* tetragonal HfCoGa$_{2}$ (space group #107): DFT-r2SCAN shear modulus 81.9 GPa, Young's modulus 209 GPa, Poisson ratio 0.27, density 10.5 g/cm³, hydrostatic bulk modulus 154 GPa, universal anisotropy index 0.23
* orthorhombic MgGaCrS$_{4}$ (space group #74): DFT-r2SCAN band centre from the valence band top (filled shells, S 3p) -2.38 eV
* monoclinic Ca$_{2}$H$_{3}$B$_{5}$O$_{11}$ (space group #5): DFT-r2SCAN formation energy -2.50 eV per atom
* tetragonal Ca$_{2}$GaAl$_{7}$ (space group #99): DFT-r2SCAN nearest neighbours (Ga–Al) 2.48 Å, nearest neighbours (Al–Al) 2.55 Å, nearest neighbours (Ca–Ga) 3.29 Å, nearest neighbours (Ca–Al) 3.30 Å
* ZnRu2B (space group No. 63): DFT-r2SCAN states at the Fermi level per eV per atom of its element (Ru 4d) 0.79, states at the Fermi level per eV per atom of its element (Zn 3d) 0.025, states at the Fermi level per eV per atom of its element (B 2p) 0.065
* hexagonal Sc$_{10}$Ge$_{3}$Te$_{3}$ (space group #189): DFT-r2SCAN states at the Fermi level per eV per atom of its element (Sc 3d) 0.73, states at the Fermi level per eV per atom of its element (Ge 4s) 0.004, states at the Fermi level per eV per atom of its element (Ge 4p) 0.072, states at the Fermi level per eV per atom of its element (Te 5s) 0.008, states at the Fermi level per eV per atom of its element (Te 5p) 0.044
* tetragonal Pd$_{12}$Au$_{3}$In (space group #123): DFT-r2SCAN field gradient Vzz (In) -1.60 ×10²¹ V/m², field gradient's asymmetry (In) 0.00, quadrupole coupling size (In) 29.8 MHz, highest NQR line (In) 4.97 MHz
* Y6PtCu5 (space group Cmmm): DFT-r2SCAN states at the Fermi level 0.56 per eV per atom
* trigonal MgPuI$_{6}$ (space group #162): r2SCAN+rVV10 electron mass (along c) 35 m_e
* rhombohedral Sr$_{3}$LuFeO$_{6}$ (space group #167): r2SCAN+U nearest neighbours (Fe–O) 2.06 Å, nearest neighbours (Lu–O) 2.23 Å, nearest neighbours (Sr–O) 2.51 Å
* tetragonal La$_{4}$Mg (space group #87): DFT-r2SCAN unscreened plasma energy of free electrons 3.46 eV, least unscreened plasma energy over polarisations 3.30 eV, lowest plasmon 9.98 eV, plasmonic quality −ε1/ε2 at 633 nm 0.88, sunlight absorbed by an opaque piece 27 %, daylight through a 10 nm film 22 %
* orthorhombic Mg$_{5}$Pd$_{6}$Al (space group #71): DFT-r2SCAN mean Bader basin volume (Mg) 5.5 Å³, mean Bader basin volume (Pd) 25.0 Å³, mean Bader basin volume (Al) 7.8 Å³
* Pb2CeF8 (space group C2/m): r2SCAN+rVV10 electrons per atom (filled shells, Ce 4f) 0.8, band centre from the valence band top (filled shells, Ce 4f) -2.51 eV, electrons per atom (filled shells, F 2p) 5.5, band centre from the valence band top (filled shells, F 2p) -2.69 eV
* NpCuCl6 (space group No. 12): r2SCAN+rVV10 nearest neighbours (Cu–Cl) 2.32 Å, nearest neighbours (Np–Cl) 2.53 Å
* monoclinic Sc$_{6}$PdP$_{2}$Se$_{3}$ (space group #12): DFT-r2SCAN shear modulus 49.0 GPa, Young's modulus 125 GPa, Poisson ratio 0.27, density 4.71 g/cm³, hydrostatic bulk modulus 90.2 GPa, universal anisotropy index 0.64
* orthorhombic In$_{3}$Ga$_{2}$Sn$_{3}$ (space group #71): DFT-r2SCAN interband ε2 (3 eV) 5.9, interband ε2 (5 eV) 1.3
* triclinic C$_{16}$H$_{14}$N$_{2}$O$_{4}$ (space group #2): r2SCAN+rVV10 mean Bader basin volume (C) 9.7 Å³, mean Bader basin volume (H) 5.2 Å³, mean Bader basin volume (O) 17.4 Å³, mean Bader basin volume (N) 14.4 Å³
* ScTa2Ru (space group Immm): DFT-r2SCAN permittivity at 633 nm (ε1) 10, permittivity at 633 nm (ε2) 29
* tetragonal ZrTi$_{3}$Co$_{4}$ (space group #123): DFT-r2SCAN (remark: metallic, and in good metals electrons carry most of the heat) bulk over shear modulus 1.93, longitudinal sound speed 6.06 km/s, transverse sound speed 3.36 km/s, mean sound speed 3.74 km/s, Debye temperature 460 K, minimum lattice thermal conductivity 1.2 W/(m K)
* Cu2Cd3Br8 (space group C2/m): r2SCAN+rVV10 volume 26.7 Å³ per atom
* cubic Fr$_{2}$AgIrF$_{6}$ (space group #225): DFT-r2SCAN nearest neighbours (Ir–F) 2.03 Å, nearest neighbours (Ag–F) 2.46 Å, nearest neighbours (Fr–F) 3.19 Å
* rhombohedral ScMo$_{6}$S$_{8}$ (space group #148): DFT-r2SCAN elastic constant (C11) 124 GPa, elastic constant (C12) 54.8 GPa, elastic constant (C13) 78.2 GPa, elastic constant (C33) 254 GPa, elastic constant (C44) 58.1 GPa, elastic constant (C14) 28.1 GPa
* rhombohedral Li$_{4}$BaAs$_{2}$ (space group #166): DFT-r2SCAN hole mass (in the ab plane) 0.49 m_e, hole mass (along c) 1.5 m_e
* tetragonal LaRh$_{4}$B$_{4}$ (space group #86): DFT-r2SCAN formation energy -0.65 eV per atom
* orthorhombic NpI$_{2}$Cl$_{3}$ (space group #44), 237Np Mössbauer spectrum: r2SCAN+rVV10 isomer shift against NpAl2 (Np) -15 mm/s
* hexagonal Y$_{2}$Ni$_{3}$Al (space group #194): DFT-r2SCAN field gradient Vzz (Al) -0.52 ×10²¹ V/m², field gradient's asymmetry (Al) 0.00, quadrupole coupling size (Al) 1.85 MHz, highest NQR line (Al) 0.554 MHz
* Al2CrO5 (space group C2/c): r2SCAN+U bulk over shear modulus 1.70, longitudinal sound speed 9.84 km/s, transverse sound speed 5.65 km/s, mean sound speed 6.28 km/s, Debye temperature 896 K, minimum lattice thermal conductivity 2.7 W/(m K)
* Zr5Si2Te (space group I4/mcm): DFT-r2SCAN mean Bader basin volume (Zr) 17.2 Å³, mean Bader basin volume (Si) 22.1 Å³, mean Bader basin volume (Te) 30.4 Å³
* monoclinic AgGaTeSe (space group #9): r2SCAN+rVV10 shear modulus 17.0 GPa, Young's modulus 46.1 GPa, Poisson ratio 0.36, density 5.86 g/cm³, hydrostatic bulk modulus 54.4 GPa, universal anisotropy index 0.83
* orthorhombic CaY$_{2}$Ag$_{3}$In$_{3}$ (space group #38): DFT-r2SCAN colour CIELAB (L*) 78, colour CIELAB (a*) 5, colour CIELAB (b*) 4, colour CIELAB (C*) 6
* TlMgSbCl6 (space group P312): r2SCAN+rVV10 hole mass (in the ab plane) 2.3 m_e, hole mass (along c) 1.7 m_e
* cubic BaLa$_{2}$O$_{4}$ (space group #227): DFT-r2SCAN gap slope with pressure 30.7 meV/GPa, theoretical gap slope with log volume -2.86 eV, theoretical least direct gap slope with log volume -2.86 eV, hydrostatic bulk modulus 92.9 GPa